First-principles data

r²SCAN gives BaMg2Si2O7 [C2/c] (T/K = 600) a cubic anharmonic force as a percentage of the harmonic force at classical thermal displacements of 20, a % of heat-carrying phonon scattering from 4ph processes of 27 and a coherence contribution to lattice thermal conductivity in percent of 65.

r²SCAN+rVV10 predicts that In2GaAs3 [I-4m2] (T/K = 300) has a cubic anharmonic force as a percentage of the harmonic force at classical thermal displacements of 17, a % of heat-carrying phonon scattering from 4ph processes of 17 and a coherence contribution to lattice thermal conductivity in percent of 1.

r²SCAN predicts that MgSc2Se4 spinel (T/K = 600) has a cubic anharmonic force as a percentage of the harmonic force at classical thermal displacements of 27, a % of heat-carrying phonon scattering from 4ph processes of 16 and a coherence contribution to lattice thermal conductivity in percent of 9.

r²SCAN gives Ag2O3 [Fdd2] (T/K = 300) a cubic anharmonic force as a percentage of the harmonic force at classical thermal displacements of 15, a % of heat-carrying phonon scattering from 4ph processes of 6 and a coherence contribution to lattice thermal conductivity in percent of 2.

r²SCAN predicts that Ag2CuF6 [P2_1/c] (T/K = 300) has a cubic anharmonic force as a percentage of the harmonic force at classical thermal displacements of 25, a % of heat-carrying phonon scattering from 4ph processes of 15 and a coherence contribution to lattice thermal conductivity in percent of 31.

r²SCAN+rVV10 predicts that Ca3Mg2Cu2Sb4 [P-3m1] (T/K = 600) has a cubic anharmonic force as a percentage of the harmonic force at classical thermal displacements of 30, a % of heat-carrying phonon scattering from 4ph processes of 15 and a coherence contribution to lattice thermal conductivity in percent of 11.

r²SCAN predicts that LuTiO3Cl [C2/m] (T/K = 300) has a cubic anharmonic force as a percentage of the harmonic force at classical thermal displacements of 14, a % of heat-carrying phonon scattering from 4ph processes of 6 and a coherence contribution to lattice thermal conductivity in percent of 10.

r²SCAN+U predicts that NaCrSi2O6 [C2/c] (at 300 K) has a cubic anharmonic force as a percentage of the harmonic force at classical thermal displacements of 13, a % of heat-carrying phonon scattering from 4ph processes of 11 and a coherence contribution to lattice thermal conductivity in percent of 5.